Computed values

## Li2CrCl4 in C2/m
PBEsol+DMFT at 600 K, paramagnetic results
maximum instantaneous local moment along a single axis (DMFT): 4.00 Bohr magnetons
largest long-lived local moment along one axis in paramagnetic DMFT: 3.9 Bohr magnetons
PM-phase electronic gap within DMFT: 1.9 eV